[SOGGA] IrIn2O6 (Pnnm): mean density of states in a window of roughly ±0.4 eV centred on EF = 0.558 states/eV per atom
[HISS+SOC] tetragonal LaAu2GaSn intermetallic (P4/nmm), (100) slab, film thickness 4.5 Å (remark: doubtful: it includes the strain energy of another functional's geometry): γ_surf = 1.02 J/m^2